Task: estimate the r²SCAN result for KCo2P2 (space group I4/mmm, tetragonal).
Answer: B_0 62 GPa

Task: estimate the r²SCAN result for KB3Se5 (space group Pna2_1, orthorhombic).
Answer: B_0 25 GPa

Q: What does r2SCAN+rVV10 give for WC-type ZrS (space group P-6m2)?
A: The B_0 is 151 GPa.

Q: What does r²SCAN give for RePtBe4 (space group F-43m)?
A: The B_0 is 219 GPa.

Q: What does r²SCAN give for perovskite MnVO3 (space group Pnma, orthorhombic)?
A: The B_0 is 213 GPa.

Task: estimate the r2SCAN+rVV10 result for TaOCl2 (tantalum oxide dichloride) (space group C2/m, monoclinic).
Answer: B_0 49 GPa

Q: What does r²SCAN give for MgRhIn (space group P4_2/mmc, tetragonal)?
A: The B_0 is 97 GPa.

Task: estimate the r²SCAN result for Zn2AuGaSe4 (space group I-42m, tetragonal).
Answer: B_0 66 GPa

Task: estimate the GGA-PBEsol result for HoCoSi (space group Pnma).
Answer: B_0 125 GPa

Task: estimate the r²SCAN result for LiZr3TaN6 (space group Ia-3).
Answer: B_0 218 GPa

Task: estimate the r2SCAN+rVV10 result for BaSn2S2 (space group P-3m1, trigonal).
Answer: B_0 39 GPa

Q: What does r²SCAN give for KBa3Sn5SbO16 (space group P2_1/m, monoclinic)?
A: The B_0 is 89 GPa.